Simulation summary

NbVSb4(010) slab [No. 8], film thickness 5.4 Å
functional: r²SCAN
mean distance to the nearest neighbour: 2.694 Å
distance between the film's outermost nuclei: 4.288 Å
shortest distance between two atoms: 2.257 Å

RhPt8Pd2 [No. 12]
functional: GGA-PBEsol
density of states within about 0.4 eV of the Fermi level: 1.542 states/eV per atom
shear modulus (Hill average): 77.49 GPa
Young's modulus (Hill average): 212.4 GPa
Poisson's ratio (Hill average): 0.371
longitudinal speed of sound in a polycrystal: 4.438 km/s
transverse speed of sound in a polycrystal: 2.011 km/s

La3Pd2Sn4(010) slab [No. 12], film thickness 4.7 Å
functional: r²SCAN
surface energy: 0.92 J/m2

Mg2MnO3 [No. 12]
functional: GGA-PBEsol
largest spin moment on one atom: 4.216 μB

BaSrBiAt(11-20) slab [No. 160], film thickness 10.0 Å
functional: PET-MAD-S 1.6 (machine-learned potential)
surface energy: 0.48 J/m2

Ni6BSn2(111) slab [No. 225], film thickness 17.4 Å
functional: GGA-PBEsol
surface energy: 1.45 J/m2

Sc8P3S4 [No. 12]
functional: OFR2
density of states within about 0.4 eV of the Fermi level: 0.417 states/eV per atom

Y6Ga2Al [No. 189]
functional: HSE
density of states within about 0.2 eV of the Fermi level: 1.013 states/eV per atom